Calculated properties

Formula & Symmetry & System & Method & Remark & Result \\
\hline
Cu2O(100) with 5.6 bridging OH per nm² (a model of copper's native oxide), carrying the product of O-H* + Ru(PhEt)(Et-chd) → O-Ru(PhEt)(Et-chd·H)* & - & reaction Ru(PhEt)(Et-chd·H)* + H2 → RuH(PhEt)(Et-chd·H)* + H* (with that H on an atom that held the fragment), 1.43 nm² cell, gas at 10 Pa & transition-state theory on rev-vdW-DF2//r2SCAN+rVV10 & not checked against measurements; a by-product's leaving isn't counted; a lower path may exist; a product has no bond to the surface, and might desorb; other bonds change too; with estimated vibrations & log10 of net reaction events per site per second at 150 °C, disregarding competing reactions -8.8; log10 of net reaction events per site per second at 250 °C, disregarding competing reactions -6.4; log10 of net reaction events per site per second at 350 °C, disregarding competing reactions -4.7; log10 of net reaction events per site per second at 450 °C, disregarding competing reactions -3.9 \\
diamond cubic Si & Fd-3m & interstitial C next to interstitial F, charge 0, spin 1/2, about Cs symmetry, nucleus: Si with 1 C at 1.85 Å and 3 Si at 2.34 to 2.46 Å, 1.85 Å from the atom with the most spin & HSE06 hybrid DFT & sensitive to the k-mesh; the isotropic part lacks core polarization & ²⁹Si A-tensor principal component of least magnitude 31.5 MHz; middle principal silicon-29 HFC value by magnitude 33.2 MHz; largest-magnitude principal component of A(²⁹Si) 33.2 MHz \\
gallium nitride (GaN) & P6$_{3}$mc & wurtzite structure, in biaxial tension in (0001), equal strains in the plane, free along its normal & RPBE & not checked against measurements & ideal biaxial strength (first maximum of the true stress) 27.4 GPa; biaxial engineering strain at peak stress 16 % \\
gas-phase electron-impact dissociative ionization VCl$_{3}$(SH) + e⁻ → Cl⁺ + VCl$_{2}$(SH) + 2e⁻ & - & - & ωB97M-V//ωB97X-D3(BJ) & not checked against measurements & thermochemical threshold at 0 K 15.98 eV \\
NaCl-type AlN with B substituting 4.17% of the cations & - & stress-free, one quasi-random Al46B2N48 cell & r2SCAN meta-GGA & not checked against measurements & lattice parameter a 4.043 Å \\
O-covered Ir(111) (0.25 ML, fcc sites, 2×2) & - & Co atom (in C10H10Co2O4; bonded to 5 C and Co) of reacted dicobalt hexacarbonyl tert-butylacetylene (split into C10H10Co2O4 (on Ir), CO (on Ir and O) and CO2 (with O from the slab, with no bond to the surface)), coverage 0.98 per nm² & r2SCAN ΔSCF on r2SCAN+rVV10 geometries & not checked against measurements; other products may be lower; less sure for a transition metal in a compound & core-level Co 2p3/2 binding-energy shift (relative to Co bonded to 5 C and Co in gaseous CCTBA, after adding the adsorbate-free surface's work function) -2.23 eV; initial-state part of the Co 2p3/2 shift (relative to Co bonded to 5 C and Co in gaseous CCTBA, after adding the adsorbate-free surface's work function) 0.17 eV; final-state (screening) part of the Co 2p3/2 shift (relative to Co bonded to 5 C and Co in gaseous CCTBA, after adding the adsorbate-free surface's work function) -2.40 eV \\
gas-phase reaction Sn(vinyl)4 → Sn(vinyl)3 + vinyl & - & - & a collision-limit estimate on ωB97M-V//PBE0-D3(BJ) & not checked against measurements & maximum possible log10 k∞ at 200 °C, k∞ in s⁻¹ -16.2; maximum possible log10 k∞ at 300 °C, k∞ in s⁻¹ -10.0; maximum possible log10 k∞ at 400 °C, k∞ in s⁻¹ -5.7 \\
anion dissociation (GeFCl$_{2}$⁻ → GeCl$_{2}$ + F⁻, gas phase) & - & - & ωB97M-V//ωB97X-D3(BJ) & not checked against measurements & dissociation energy D_0 3.64 eV \\
wurtzite AlN with 2.08% Zn on the cation sublattice and 2.08% O on the anion sublattice & - & stress-free, one quasi-random Al47ZnN47O cell, single domain & HSE06 hybrid DFT & not checked against measurements & piezoelectric coefficient e$_{33}$ 1.52 C/m²; piezoelectric coefficient e$_{31}$ -0.59 C/m²; piezoelectric coefficient e$_{15}$ -0.32 C/m²; piezoelectric modulus e$_{31}$,f of a laterally clamped film -1.03 C/m² \\
gas-phase dissociative electron attachment e⁻ + SiMe3(NH2) → SiMe3 + NH2⁻ & - & - & r2SCAN-D4//ωB97X-D3(BJ) & not checked against measurements & thermochemical threshold at 0 K 3.81 eV \\
monoclinic Hf$_{0.25}$Zr$_{0.75}$O$_{2}$ (P21/c) with uncompensated O vacancies on 6.25% of O sites & - & stress-free, one quasi-random Zr24Hf8O60 cell & r2SCAN+rVV10 & - & average Z*$_{Born}$(Hf) 5.48 e; average Z*$_{Born}$(Zr) 4.94 e; average Z*$_{Born}$(O) -2.71 e \\
GaF$_{3}$(01$\bar{1}$2), fivefold site & - & reaction Ga(HCOO)2* + F* → Ga vacancy + GaF(HCOO)2(g) at a top Ga atom (originally bonded to 5 F), 2.01 nm² cell & HSE06-D3(BJ)//r2SCAN+rVV10 & not checked against measurements; a state may be metastable & energy change on desorption of the etch product 4.95 eV \\
SiO$_{2}$ (amorphous, Si-CH$_{3}$ coverage 4.1 nm⁻²) & - & etch step (*O)2Si(CH3)2 + HF(g) + HF(g) → (*O)SiF(CH3)2 + *OH + HF(g) (HF breaking the Si-O back bond, with a second HF as the proton's relay), at the Si that starts bonded to O at 1.64, O at 1.65, C at 1.84 and C at 1.85 Å, whose 1.65 Å bond breaks, 1.45 nm² cell & transition-state theory on r2SCAN+rVV10 & this method missed its lab check on barriers; may include the release of crowding strain; one patch of a glass that a learned potential made; one site of one small amorphous model & common logarithm of the rate coefficient in s⁻¹ for crossing the barrier from the adsorbed state at 25 °C -6.2; common logarithm of the rate coefficient in s⁻¹ for crossing the barrier from the adsorbed state at 250 °C 1.3; common logarithm of the rate coefficient in s⁻¹ for crossing the barrier from the adsorbed state at 600 °C 5.2 \\
bare TiSi$_{2}$ (001) substrate (C54 phase) & - & F atom (in C4F5; bonded to C; F-C 1.33 Å) of reacted octafluorocyclobutane (split into F (on Ti), C4F5 (on Ti) and 2 × F (on Si and Ti)), coverage 0.64 per nm² & r2SCAN ΔSCF on r2SCAN+rVV10 geometries & not checked against measurements; the thin slab distorts; the surface is metastable, as it has a lower form; other products may be lower & chemical shift of the fluorine 1s binding energy relative to fluorine bonded to carbon in C$_{4}$F$_{8}$ vapour, corrected by adding the work function of the adsorbate-free surface -3.86 eV; initial-state term of ΔE$_{B}$(F 1s) relative to F attached to C in C$_{4}$F$_{8}$ gas, after adding the work function Φ of the adsorbate-free surface -1.37 eV; final-state contribution to the F 1s core-level shift relative to F bonded to C in gas-phase C$_{4}$F$_{8}$, with the work function of the adsorbate-free surface added -2.49 eV \\
amorphous InGaZnO4 of low density (4.75 g/cm³) & - & Zn atom (bonded to 3 O; 3.08 Å from the defect) at an O vacancy (charge +2; the missing O was bonded to 3 In; nearest metals In at 2.4 Å, In at 2.6 Å, In at 2.9 Å, Zn at 3.1 Å and In at 4.0 Å) & r2SCAN meta-GGA & such values missed their lab check; a learned potential made the glass & ⁶⁷Zn quadrupolar coupling constant C_Q 52.4 MHz; quadrupole asymmetry parameter η 0.21 \\
β-Si3N4 & P63/m & interstitial C, charge +3, spin 1/2, about Cs symmetry, nucleus: C with 3 N at 1.41 to 1.43 Å and 2 Si at 2.18 Å, part of the defect and with the most spin & PBEsol on HSE06 geometries & - & isotropic ¹³C hyperfine coupling constant 193 MHz; anisotropic ¹³C HFC A$_{aniso}$ (A∥ = A$_{iso}$ + 2A_aniso) 54.8 MHz; Voronoi spin population of the atom 0.487 electrons \\
initially bare TiN(100), after adsorbing 2.8 Br per nm² & - & reaction Br(g) → Br(surface), 0.71 nm² cell & r2SCAN+rVV10 & not checked against measurements & average reaction energy from zero to this coverage -3.57 eV \\
H_i defect in amorphous In-Ga-Zn oxide, cation ratio In:Ga:Zn = 2:3:1 & - & mean over sites, Fermi level at the conduction band minimum, against ½H2 & HISS & a learned potential made the glass; not checked against measurements; some of its traps are shallow in r2SCAN, and may ionise in a larger cell & E$_{form}$, charge state -1 0.25 eV \\
unsupported (110) slab of rutile SnO$_{2}$ (space group P42/mnm) containing 3 cation layers & - & bare & r2SCAN+rVV10 & not checked against measurements & E$_{surf}$ (mean of both faces) 1.59 J/m^2; relative energy E$_{rel}$ (bulk P42/mnm rutile = 0) 710.8 meV per cation; magnitude of the vacuum potential step across the slab 0.00 eV \\
clean Ru(0001) & - & reaction [C6H5N]H* + Ta(NMe2)5 → [C6H5N]Ta(NMe2)4* + HNMe2 (Ta(NMe2)5 = pentakis(dimethylamido)tantalum) at a full inhibitor layer of aniline (bound by aniline → C6H6N* + ½ H2; 1.9 per nm²), 1.57 nm² cell, gas at 10 Pa & transition-state theory on rev-vdW-DF2//r2SCAN+rVV10 & not checked against measurements; with estimated vibrations & log10 of net reaction events per site per second at 150 °C, disregarding competing reactions -8.6; log10 of net reaction events per site per second at 250 °C, disregarding competing reactions -8.3; log10 of net reaction events per site per second at 350 °C, disregarding competing reactions -8.0 \\
indium zinc oxide (amorphous, 1 In per 3 Zn) & - & O atom (bonded to 2 In and 1 Zn; 3.19 Å from the defect) at interstitial H (charge +1; as a hydroxyl; nearest metals Zn at 2.4 Å, Zn at 2.5 Å, Zn at 2.6 Å, In at 2.7 Å and Zn at 2.8 Å) & r2SCAN meta-GGA & such values missed their lab check; a learned potential made the glass; includes a lasting rearrangement of the glass; the sign means little, as η is near 1 & ¹⁷O QCC (C_Q) 3.89 MHz; quadrupole asymmetry parameter η 0.96 \\
copper (Cu) & Fm$\bar{3}$m & substitutional Ag on the Cu site at the maximum of the generalized stacking fault energy (GSFE) curve for 1/2[1$\bar{1}$0] slip on the (110) plane & PBEsol on r2SCAN geometries & not checked against measurements & E$_{seg}$ at the site nearest the fault plane, negative for binding -0.033 eV \\
CN(ads) on CoSi(100), mixed Co–Si termination & - & 1.17 nm² cell & RPBE//rev-vdW-DF2 & not checked against measurements; the surface itself rearranges; at best metastable in rev-vdW-DF2; may be far too high, as forms that rebuild the surface were set aside & average formation energy ΔE$_{form}$ per adsorbed species at 11.9 adsorbates/nm², with gaseous CH$_{4}$, NH$_{3}$ and H$_{2}$ as references 3.63 eV \\
polar Pca2_1 HfO$_{2}$(001) slab between the N faces of two WN(0001) electrodes shorted together & - & 8 cation planes thick, NiAs-type WN strained to fit the film, abrupt single-domain model, polarization counted from cubic fluorite & TASK on r2SCAN+rVV10 geometries & not checked against measurements; the electrode is strained by up to 6.7%; an electrode reconstructed & out-of-plane electric field E$_{z}$ inside the film (negative if antiparallel to P) 16.5 MV/cm \\
dipolar dissociation (DD) channel e⁻ + MoCl$_{3}$I → I⁻ + [MoCl$_{3}$]⁺ + e⁻ (gas phase) & - & - & PBE0-D3(BJ)//ωB97X-D3(BJ) & not checked against measurements & thermochemical threshold at 0 K 8.20 eV \\
gas-phase ion-pair formation e⁻ + nBuOH → nPr⁺ (rearranged) + CH2OH⁻ + e⁻ & - & parent molecule: 1-butanol & r2SCAN-D4//ωB97X-D3(BJ) & not checked against measurements & thermochemical threshold at 0 K 10.92 eV \\
MoHCp2 adsorbed on Mo/N-terminated β-Mo2N(001) & - & - & optB88-vdW//rev-vdW-DF2 & the same calculation in rev-vdW-DF2 missed its lab check & formation energy, ΔE$_{form}$, using solid Mo, CH$_{4}$ gas and H$_{2}$ gas as references 8.66 eV \\
amorphous In-Ga-Zn oxide (In:Ga:Zn = 4:2:3) & - & O atom (neighbours Ga at 1.87 Å (which has 3 O), Zn at 2.07 Å (5 O), In at 2.12 Å (6 O), In at 2.31 Å (6 O); 3.12 Å from the defect) at an O vacancy (charge +1; the missing O was bonded to 1 In, 1 Ga and 1 Zn; nearest metals Ga at 1.9 Å, Zn at 2.3 Å, In at 2.6 Å, Zn at 3.0 Å and In at 3.5 Å) & r2SCAN meta-GGA & not checked against measurements; a learned potential made the glass; it may ionize in a larger cell; this form is never the stable one in HSE06 & isotropic ¹⁷O hyperfine constant a$_{iso}$ -44.6 MHz; ¹⁷O hyperfine principal value (smallest in magnitude) -34.9 MHz; principal value of A(¹⁷O) with the second-largest magnitude -35.3 MHz; principal value of A(¹⁷O) with the largest magnitude -63.6 MHz \\
polar orthorhombic (Pca21) HfO$_{2}$ & - & (101) film at +3% biaxial strain & r2SCAN+rVV10 & not checked against measurements & lattice parameter a 5.254 Å; b-axis lattice parameter 5.169 Å; lattice constant c 5.056 Å \\
beta-MoSi2 & P6222 & F on Si's site & HSE06 hybrid DFT & this charge state isn't settled & shortest F–Si separation, defect charge -3 1.87 Å; F dopant offset from the lattice site at q = -3 0.84 Å; shortest F–Si separation, defect charge -5 1.85 Å; F dopant offset from the lattice site at q = -5 0.61 Å \\
non-crystalline In–Ga–Zn oxide with [In]:[Ga]:[Zn] = 5:1:6 & - & O atom (bonded to 2 In and 2 Zn; 3.27 Å from the defect) at interstitial H (charge -1; as a hydroxyl; nearest metals In at 2.5 Å, In at 2.6 Å, Zn at 2.6 Å, Zn at 2.7 Å and In at 2.9 Å) & r2SCAN meta-GGA & not checked against measurements; a learned potential made the glass; it may ionize in a larger cell; metals trap two of the electrons, and in HSE06 such forms are almost never as stable as charge +1; includes a lasting rearrangement of the glass; without the cell's charged background, about 0.2 eV higher per unit of positive charge; with the core hole its sign may differ & O 1s binding energy shift in the initial-state approximation, relative to the O mean in the pristine film -0.39 eV; initial-state chemical shift of the O 1s XPS binding energy from the same atom's defect-free value -0.25 eV \\
gas-phase dissociative electron attachment e⁻ + 1-C4H8 → allyl + CH3⁻ & - & parent molecule: 1-butene, allyl: allyl radical & CCSD(T)//ωB97X-D3(BJ) & not checked against measurements & thermochemical threshold at 0 K 3.11 eV \\